1. clean Rh(111), reaction MoOCl4 → MoCl4* + O*, 0.99 nm² cell: optB88-vdW//r2SCAN+rVV10 (remark: r2SCAN+rVV10 missed its lab check on barriers; a lower path may exist; its electronic state is in doubt; r2SCAN+rVV10's magnetism here may be an artefact) transition-state energy (relative to the separated reactants) -2.36 eV
2. amorphous MoO3 with 4.1 OH per nm² (a model of molybdenum's native oxide), carrying the product of O-H* + MoO2(acac)2 → O-MoO2(acac)* + Hacac, H2 adsorbed, 1.46 nm² cell: rev-vdW-DF2//r2SCAN+rVV10 (remark: not checked against measurements; one patch of a glass that a learned potential made; the precursor's own reaction is doubtful) molecular adsorption energy (negative if bound) -0.09 eV
3. bare Mo(110), reaction MoF6 → MoF4* + F* + F* at a full inhibitor layer of trimethoxy(propyl)silane (bound by Si(nPr)(OMe)3 → SiC5H13O2* + CH2O* + ½ H2; 2.0 per nm²), 1.54 nm² cell: rev-vdW-DF2//r2SCAN+rVV10 (remark: not checked against measurements; the inhibitors move aside, over an unknown barrier) reaction energy (from the separated reactants to the adsorbed products) -2.76 eV
4. β-Si3N4(0001) with 6.0 OH and 6.0 NH per nm², carrying the product of Ru(chd)(CO)3 → Ru(chd)(CO)2* + CO, reaction Ru(chd)(CO)2* + H2 → RuH(CO)2(chd·H)* (and then RuC8H10O2 leaves to the gas), 1.50 nm² cell: optB88-vdW//r2SCAN+rVV10 (remark: not checked against measurements; a higher saddle may lie on the way; a lower path may exist; an unconfirmed saddle; the reference surface relaxed to a lower form; the saddle may be that of another motion; the slab has a lower form) transition-state energy (relative to the separated reactants) 0.78 eV
5. amorphous Si₂N₂O with surface coverages of 1.7 nm⁻² for NH₂, 3.4 nm⁻² for OH and 3.4 nm⁻² for NH, reaction O-H* + Ru(dmbd)(CO)3 → O-Ru(CO)3(dmbd·H)* (Ru(dmbd)(CO)3 = tricarbonyl(2,3-dimethylbutadiene)ruthenium), 1.18 nm² cell, gas at 10 Pa: transition-state theory on optB88-vdW//r2SCAN+rVV10 (remark: r2SCAN+rVV10 missed its lab check on sticking probabilities; its edge-sharing tetrahedra may be unusually reactive; one patch of a glass that a learned potential made; the slab has a lower form; with estimated vibrations) log10 of the rate constant of the reaction from the adsorbed state in s⁻¹ (250 °C) -6.6
6. 4H-SiC(0001) with 1 ML of OH (one atop each surface Si), reaction O-H* + RuCp2 → O-Ru(C5H5)* + CpH (RuCp2 = bis(cyclopentadienyl)ruthenium), 0.98 nm² cell, gas at 10 Pa: transition-state theory on r2SCAN+rVV10 (remark: not checked against measurements; on the hexagonally stacked one of this polytype's two terraces) Arrhenius activation energy of desorption of the gaseous product (250 °C) 0.27 eV, log10 of the prefactor of desorption of the gaseous product in s⁻¹ (250 °C) 15.5, log10 of the rate constant of desorption of the gaseous product in s⁻¹ (250 °C) 12.9
7. clean W(110), MoCl5 adsorbed on a full inhibitor layer of butylsilane (bound by SiH3(nBu) → SiC4H11* + ½ H2; 4.7 per nm²), 1.48 nm² cell, gas at 10 Pa: transition-state theory on r2SCAN+rVV10 (remark: not checked against measurements; the adsorbed precursor is ionized, so this holds only at about one per cell; with estimated vibrations) log10 of the equilibrium fractional coverage by the intact molecule, ignoring reactions (400 °C) -4.2
8. TiN(111) covered by a complete O layer continuing the N sublattice, with H on one third of the O atoms, reaction C6H11O* + H* → C6H12O at a full inhibitor layer of 3-hexyne (bound by hexyne + H* → C6H11*; 3.1 per nm²), 1.62 nm² cell: transition-state theory on optB88-vdW//r2SCAN+rVV10 (remark: r2SCAN+rVV10 missed its lab check on layers' densities and losses) Arrhenius activation energy of the forward reaction (250 °C) 1.63 eV, log10 of the rate constant of the forward reaction in s⁻¹ (250 °C) -2.6, log10 of the reverse rate constant in s⁻¹ (250 °C) 11.5, Arrhenius activation energy of desorption of the gaseous product (250 °C) 1.00 eV, log10 of the rate constant of desorption of the gaseous product in s⁻¹ (250 °C) 9.0
9. clean Co(0001), bis(cyclopentadienyl)cobalt adsorbed on a full inhibitor layer of acetic acid (bound by AcOH → C2H3O2* + ½ H2; 6.8 per nm²), 1.47 nm² cell: rev-vdW-DF2//r2SCAN+rVV10 (remark: not checked against measurements; its electronic state is in doubt) molecular adsorption energy (negative if bound) -0.28 eV
10. clean Cu(111), reaction Ru(tmm)(CO)3 → Ru(tmm)(CO)2* + CO* (Ru(tmm)(CO)3 = tricarbonyl(trimethylenemethane)ruthenium) at a full inhibitor layer of pyridine (bound by pyridine → C5H4N* + ½ H2; 4.7 per nm²), less one molecule per cell,, 1.48 nm² cell, gas at 10 Pa: transition-state theory on optB88-vdW//r2SCAN+rVV10 (remark: not checked against measurements; an unconfirmed saddle; the inhibitors move aside, over an unknown barrier; with estimated vibrations) log10 of the rate constant of the reaction from the adsorbed state in s⁻¹ (250 °C) -7.8, log10 of the reverse rate constant in s⁻¹ (250 °C) 9.5, log10 of the forward rate per site in s⁻¹, ignoring the reverse reaction (250 °C) -15.1
11. amorphous SiO2 with 4.1 OH per nm², reaction Mo(MeCp)(CO)2(NO) → Mo(MeCp)(CO)(NO)* + CO (Mo(MeCp)(CO)2(NO) = dicarbonyl(methylcyclopentadienyl)(nitrosyl)molybdenum) at a full inhibitor layer of (dimethylamino)trimethylsilane (bound by SiMe3(NMe2) + H* → SiC3H9* + C2H7N; 2.8 per nm²), 1.45 nm² cell, gas at 10 Pa: transition-state theory on rev-vdW-DF2//r2SCAN+rVV10 (remark: not checked against measurements; one patch of a glass that a learned potential made; the slab has a lower form; with estimated vibrations) log10 of the net rate per site in s⁻¹, ignoring competing reactions (150 °C) -28.2, log10 of the net rate per site in s⁻¹, ignoring competing reactions (250 °C) -23.2, log10 of the net rate per site in s⁻¹, ignoring competing reactions (350 °C) -19.8
12. amorphous HfO2 with 6.7 OH per nm², reaction O-H* + Hf(NMe2)4 → O-Hf(NMe2)3* + HNMe2 (Hf(NMe2)4 = tetrakis(dimethylamido)hafnium) at a full inhibitor layer of 1-hexyne (bound by BuCCH + OH* → C6H9* + H2O; 5.0 per nm²), less one molecule per cell,, 1.19 nm² cell, gas at 10 Pa: transition-state theory on HSE06-D3(BJ)//r2SCAN+rVV10 (remark: not checked against measurements; a surface atom is drawn up, over an unknown barrier; an unconfirmed saddle; one patch of a glass that a learned potential made; the separated products may be too high; with estimated vibrations) log10 of the net rate per site in s⁻¹, ignoring competing reactions (150 °C) -17.3, log10 of the net rate per site in s⁻¹, ignoring competing reactions (250 °C) -15.0, log10 of the net rate per site in s⁻¹, ignoring competing reactions (350 °C) -13.5
13. Si(100)-2×1 fully covered by H–Si–Si–OH dimers with the same orientation along the row, tricarbonyl(2,3-dimethylbutadiene)ruthenium adsorbed, 1.18 nm² cell: optB88-vdW//r2SCAN+rVV10 (remark: not checked against measurements) molecular adsorption energy (negative if bound) -0.85 eV
14. OH-terminated disordered RuO₂ layer on Ru(0001) at 3.8 OH/nm², modelling native ruthenium oxide, tetrakis(dimethylamido)hafnium adsorbed on a full inhibitor layer of pyridine (bound by pyridine → pyridine*; 1.9 per nm²), less one molecule per cell,, 1.57 nm² cell, gas at 10 Pa: transition-state theory on optB88-vdW//r2SCAN+rVV10 (remark: not checked against measurements; its electronic state is in doubt; one patch of a glass that a learned potential made; with estimated vibrations) log10 of the equilibrium fractional coverage by the intact molecule, ignoring reactions (250 °C) 0.0
15. O-precovered Ru(0001) (θ = 0.25 ML, hcp hollows, 2×2 structure), reaction HfCp(NMe2)3 → Hf(NMe2)3* + C5H5* (HfCp(NMe2)3 = (cyclopentadienyl)tris(dimethylamido)hafnium), 1.01 nm² cell: RPBE//r2SCAN+rVV10 (remark: r2SCAN+rVV10 missed its lab check on barriers; crowded by its periodic images; from a constrained structure, not a true saddle; the adsorbed molecule has a nearly broken bond) activation barrier (from the adsorbed state) 0.67 eV
16. Si₀.₅Ge₀.₅(100)(2×1) at 1 ML H coverage (one H on each dimer atom), reaction Ge-H* + PH2(tBu) → Ge-PH2* + isobutane (PH2(tBu) = (tert-butyl)phosphine), 1.22 nm² cell, gas at 10 Pa: transition-state theory on ωB97M-V//r2SCAN+rVV10 (remark: r2SCAN+rVV10 missed its lab check on sticking probabilities; a lower path may exist; a structure isn't fully relaxed; its electronic state is in doubt; one random arrangement of the alloy; with estimated vibrations) log10 of the net rate per site in s⁻¹, ignoring competing reactions (150 °C) -35.7, log10 of the net rate per site in s⁻¹, ignoring competing reactions (250 °C) -28.9, log10 of the net rate per site in s⁻¹, ignoring competing reactions (350 °C) -24.3, log10 of the net rate per site in s⁻¹, ignoring competing reactions (450 °C) -20.9
17. wz-CoO(0001) with 5.7 bridging OH nm⁻², as a model of the native oxide on cobalt, reaction Ru(tmm)(CO)3 → Ru(tmm)(CO)2* + CO (Ru(tmm)(CO)3 = tricarbonyl(trimethylenemethane)ruthenium) at a full inhibitor layer of ethanol (bound by EtOH + OH* → C2H5O* + H2O; 5.7 per nm²), less one molecule per cell,, 1.40 nm² cell: r2SCAN+rVV10 (remark: not checked against measurements) reaction energy (from the separated reactants to the adsorbed products) 1.90 eV, reaction energy (from the separated reactants to the separated products) 1.91 eV
18. amorphous Ta₂O₅ with 4.7 OH/nm², reaction O-H* + Ru(cymene)(chd) → O-Ru(cymene)(chd·H)* (Ru(cymene)(chd) = (1,3-cyclohexadiene)(p-cymene)ruthenium), 1.27 nm² cell, gas at 10 Pa: transition-state theory on optB88-vdW//r2SCAN+rVV10 (remark: r2SCAN+rVV10 missed its lab check on sticking probabilities; a lower path may exist; one patch of a glass that a learned potential made; other bonds change too; the product can fall back, so it assumes a further step that takes 1 s; the slab has a lower form) log10 of the net rate per site in s⁻¹, ignoring competing reactions (150 °C) -5.1, log10 of the net rate per site in s⁻¹, ignoring competing reactions (250 °C) -5.0, log10 of the net rate per site in s⁻¹, ignoring competing reactions (350 °C) -6.8, log10 of the net rate per site in s⁻¹, ignoring competing reactions (450 °C) -8.2
19. H-covered Ru(0001) (θ = 1 ML, fcc hollow) versus amorphous HfO₂ (6.7 OH per nm²), initial uptake of tetrakis(dimethylamido)hafnium with no inhibitor, precursor at 10 Pa: transition-state theory on r2SCAN+rVV10 (no better than guessing on published processes) (remark: this method missed its lab check on sticking probabilities; first steps on ideal surfaces, not a film's selectivity; one patch of a glass that a learned potential made; the limits are for a further step that takes 1 s or no time; this approach missed its lab check on selectivity; uptake on H-covered Ru is rough) lower limit of log10 of the uptake rate on H-covered Ru over that on HfO2 (150 °C) -5.3, lower limit of log10 of the uptake rate on H-covered Ru over that on HfO2 (250 °C) -6.7, lower limit of log10 of the uptake rate on H-covered Ru over that on HfO2 (350 °C) -6.6, upper limit of log10 of the uptake rate on H-covered Ru over that on HfO2 (150 °C) -1.2, upper limit of log10 of the uptake rate on H-covered Ru over that on HfO2 (250 °C) -2.2, upper limit of log10 of the uptake rate on H-covered Ru over that on HfO2 (350 °C) -2.8
20. amorphous Al₂O₃ with 7.2 OH/nm², reaction MoCl5 → MoCl4* + Cl* at a full inhibitor layer of FC6H4NH2 (bound by FC6H4NH2 + OH* → C6H5NF* + H2O; 3.6 per nm²), 1.11 nm² cell, gas at 10 Pa: transition-state theory on r2SCAN+rVV10 (remark: not checked against measurements; an unconfirmed saddle; one patch of a glass that a learned potential made; the adsorbed precursor is ionized, so this holds only at about one per cell; the slab has a lower form; with estimated vibrations) log10 of the prefactor of the reaction from the adsorbed state in s⁻¹ (400 °C) 10.3, log10 of the rate constant of the reaction from the adsorbed state in s⁻¹ (400 °C) 0.6
21. amorphous TiO₂ with 4.1 OH/nm², reaction Ru(acac)2(CO)2 → RuC12H14O6* (in which its C bonds to the surface's O; Ru(acac)2(CO)2 = bis(acetylacetonato)dicarbonylruthenium), 1.46 nm² cell: rev-vdW-DF2//r2SCAN+rVV10 (remark: r2SCAN+rVV10 missed its lab check on barriers; one patch of a glass that a learned potential made) transition-state energy (relative to the separated reactants) 0.06 eV
22. bare cubic TaN(100), distorted, tetrakis(dimethylamido)hafnium adsorbed on a full inhibitor layer of aniline (bound by aniline → C6H6N* + ½ H2; 3.9 per nm²), less one molecule per cell,, 1.54 nm² cell: transition-state theory on optB88-vdW//r2SCAN+rVV10 (remark: not checked against measurements; its electronic state is in doubt; the ideal slab's distortion is peculiar to this cell; with estimated vibrations) Arrhenius activation energy of molecular desorption (250 °C) 1.14 eV, log10 of the rate constant of molecular desorption in s⁻¹ (150 °C) 5.5, log10 of the rate constant of molecular desorption in s⁻¹ (250 °C) 8.1, log10 of the rate constant of molecular desorption in s⁻¹ (350 °C) 9.9
23. hydroxylated hexagonal La2O3(0001), with 10.0 OH per nm², tricarbonyl(trimethylenemethane)ruthenium adsorbed on a full inhibitor layer of aniline (bound by aniline + OH* → C6H6N* + H2O; 3.3 per nm²), less one molecule per cell,, 1.20 nm² cell: r2SCAN+rVV10 (remark: not checked against measurements; the slab has a lower form; the surface has many forms, and lower ones may exist) molecular adsorption energy (negative if bound) -0.81 eV
24. CoSi₂(111) terminating in a Si-Co-Si sandwich layer, without adsorbates, reaction [C4H9S]* + Hf(NMe2)4 → NMe2* + [C4H9S]Hf(NMe2)3 (Hf(NMe2)4 = tetrakis(dimethylamido)hafnium) at a full inhibitor layer of butanethiol (bound by BuSH → C4H9S* + H*; 3.6 per nm²), less one molecule per cell,, 1.10 nm² cell, gas at 10 Pa: transition-state theory on optB88-vdW//r2SCAN+rVV10 (remark: not checked against measurements; with estimated vibrations) log10 of the rate constant of the reaction from the adsorbed state in s⁻¹ (250 °C) -9.6